First-principles data

Task: estimate the PBEsol result for a neutral titanium monovacancy (V_{Ti}) in TiNbSi4 (space group Amm2) (30 atoms per supercell).
Answer: N(E) within ~0.4 eV of EF 0.315 states/eV per atom

Q: What does PBEsol give for the (11-20) face of CoZnOS (space group P3m1) (6.9 Å thick)?
A: The surface formation energy is 0.07 J/m².

Q: What does HSE06@PBE give for a neutral sulfur monovacancy (V_{S}) in Ga2SeS (space group P-6m2) (32 atoms per supercell)?
A: The calculated largest gap near EF is 0.752 eV and the calculated gap between the highest occupied and lowest unoccupied levels is 0.752 eV.

Task: estimate the HSE06 result for the (110) face of zinc-blende boron phosphide (space group F-43m) (16.0 Å thick).
Answer: ionization potential 5.99 eV

Task: estimate the PBE+D3(BJ) result for neutral tungsten on the molybdenum site (W_{Mo}) in WMoS4 (space group Pm) (relative to the pure elements, supercell of 36 atoms).
Answer: ΔEf 0.18 eV

Task: estimate the LDA result for a selenium-on-chlorine substitution (Se_{Cl}) in CsO3Cl (space group P21/m) (25% Se substitution).
Answer: total magnetic moment per cell 1 Bohr magnetons and largest local magnetic moment (spin contribution) 0.144 Bohr magnetons

Task: estimate the PBEsol result for the (110) face of chalcopyrite CuBS2 (5.3 Å thick).
Answer: surface formation energy 0.44 J/m²

Q: What does MACE-MPA-0 (machine-learned potential) give for a substitutional nickel impurity (Ni_{Co}) in fcc cobalt (substitution level 1/27)?
A: The substitution energy is -0.02 eV.

Q: What does PBEsol give for a neutral nitrogen monovacancy (V_{N}) in willemite-II silicon nitride (28-atom supercell, N-rich conditions)?
A: The ΔEf is 5.43 eV.

Task: estimate the vdW-DF-cx result for the (110) face of zinc-blende iron mononitride (space group F-43m) (10.5 Å thick) (remark: doubtful: it includes the strain energy of another functional's geometry).
Answer: surface formation energy 1.91 J/m²

Q: What does PET-OMat-S (machine-learned potential) give for the (001) face of orthorhombic chromium monoboride (7.2 Å thick)?
A: The surface formation energy is 3.89 J/m².

Task: estimate the optB88-vdW result for the (100) face of tetragonal zirconia (8.9 Å thick).
Answer: surface formation energy 1.77 J/m²
Measurements on ZrO2 (tetragonal, P42/nmc) find a mean surface energy of 0.9 J/m² (powder, nanostructure, surface enthalpy, nanocrystalline, area from XRD crystallite size, oxide melt solution calorimetry).

Q: What does PBEsol give for Al4PAs3 (space group Pmm2) (under -2.4% of biaxial strain in the (001) plane)?
A: The cell parameter a is 3.889 Å, the cell parameter along the b axis is 7.780 Å and the cell length c is 5.747 Å.

Task: estimate the WC result for bcc Fe (space group Im-3m).
Answer: N(E) within ~0.4 eV of EF 0.881 states/eV per atom, spin polarisation of the electronic states near the Fermi level 34.86 % and largest local magnetic moment (spin contribution) 2.179 Bohr magnetons
In experiments on Fe (Im-3m), the ordered moment is 2.2 μB (bcc, for Fe, 0 K, neutron diffraction).

Task: estimate the AM05 result for TaTiC2 (space group P4/mmm) (remark: doubtful: it includes the strain energy of another functional's geometry).
Answer: E_form -0.88 eV atom⁻¹

Task: estimate the optB88-vdW result for the (001) face of CrMnAlSb (space group P21) (9.9 Å thick).
Answer: magnetic moment per atom 1.18 μ_B/atom

Q: What does MACE-MPA-0+D3(BJ) (machine-learned potential) give for a neutral antimony monovacancy (V_{Sb}) in L-antimony(III) oxyfluoride (relative to the pure elements, supercell of 24 atoms)?
A: The ΔEf is 5.12 eV.

Q: What does PBEsol give for a bismuth-on-silicon substitution (Bi_{Si}) in titanium orthosilicate (TiSiO4) (space group F-43m) (substitution level 1/4)?
A: The total magnetic moment per cell is 0.999 Bohr magnetons and the largest local magnetic moment (spin contribution) is 0.161 Bohr magnetons.

Q: What does r²SCAN give for a neutral interstitial oxygen atom (O_{i}) in PdNiSi2 (space group Pmc21) (32 atoms per supercell)?
A: The N(E) within ~0.4 eV of EF is 0.267 states/eV per atom.

Task: estimate the rVV10 result for the (110) surface of AlSb (space group F-43m) (4.4 Å film).
Answer: surface formation energy 0.57 J/m²

Task: estimate the HSE06@PBE result for alpha-GeTe (space group R3m).
Answer: calculated minimum direct energy gap 0.702 eV

Task: estimate the PBEsol result for a neutral magnesium monovacancy (V_{Mg}) in magnesium orthosilicate (Mg2SiO4) (space group Fd-3m) (28 atoms per supercell).
Answer: total magnetic moment per cell 2 Bohr magnetons and largest local magnetic moment (spin contribution) 0.239 Bohr magnetons

Q: What does PBE give for a zinc-on-gallium substitution (Zn_{Ga}) in InGaPAs (space group R3m) (substitution level 1/7)?
A: The calculated gap between the highest occupied and lowest unoccupied levels is 0.000 eV.

Q: What does MACE-MPA-0 (machine-learned potential) give for a neutral Ti vacancy in TiSi3C4 (space group Pmm2) (32-atom cell, from the pure elements)?
A: The ΔEf is 5.12 eV.

Q: What does r²SCAN give for BiAsSeTe2 (space group R3m) (remark: doubtful: the gap is so narrow that the bands may be crossed or inverted)?
A: The calculated minimum direct energy gap is 0.123 eV.

Task: estimate the r²SCAN result for a zinc-on-indium substitution (Zn_{In}) (4-fold site) in TlIn3SbBi3 (space group Amm2) (8.33% Zn substitution).
Answer: N(E) within ~0.4 eV of EF 0.373 states/eV per atom

Q: What does PBEsol give for an isolated sheet of BiSbSe2Te (space group R3m) (N = 3 layers)?
A: The calculated band gap Eg is 0.43 eV.
As measured, bulk BiSbSe2Te (phase not stated) has a band gap of 0.3 eV (single crystal, approximate, bulk gap of topological insulator).

Q: What does HSE06 give for KRbNiO2 (space group Cmcm)?
A: The largest local magnetic moment (spin contribution) is 1.414 Bohr magnetons.

Q: What does r²SCAN give for the (010) face of CuAl3 (space group C2/m) (8.3 Å thick) (remark: doubtful)?
A: The N(E) within ~0.2 eV of EF is 0.328 states/eV per atom.

Q: What does MACE-MPA-0 (machine-learned potential) give for a neutral chlorine monovacancy (V_{Cl}) in tetragonal yttrium oxychloride (relative to the pure elements, supercell of 24 atoms)?
A: The ΔEf is 2.97 eV.

Q: What does PBE give for a neutral magnesium self-interstitial (Mg_{i}) in Mg2SnSiN4 (space group I-4) (relative to the pure elements, supercell of 32 atoms) (remark: doubtful: it includes the strain energy of another functional's geometry)?
A: The ΔEf is 5.44 eV.

Task: estimate the PBEsol result for the (100) face of Hf2Al3 (space group Fdd2) (7.1 Å thick).
Answer: calculated band gap Eg 0.00 eV